First-principles data

Formula & Case & Theory & Remark & Magnetic moment summed over the atomic spheres of the SiF$_2$ at 7.5 fs [μ_B] & Magnetic moment summed over the atomic spheres of the SiF$_2$ at 16.46 fs [μ_B] & Magnetic moment summed over the atomic spheres of the SiF$_2$ at 26.15 fs [μ_B] & Magnetic moment summed over the atomic spheres of the SiF$_2$ at 42.21 fs [μ_B] & Magnetic moment summed over the atomic spheres of the SiF$_2$ at 79.44 fs [μ_B] & Magnetic moment summed over the atomic spheres of the SiF$_2$ at 157.06 fs [μ_B] \\
\hline
α-quartz SiO2(0001) with 9.7 F per nm² & recoil ejection of SiF2 from the surface, SiF$_2$ with 2 Si-O bonds to the surface given 17.83 eV of translational energy straight out along the normal, its Si starting 1.29 Å under the highest atom, single run in a 1.44 nm² cell at 0 K & r2SCAN molecular dynamics & may be off, as the trajectory didn't conserve energy well & 0.00 & 0.00 & 0.00 & 0.00 & 0.00 & 0.00 \\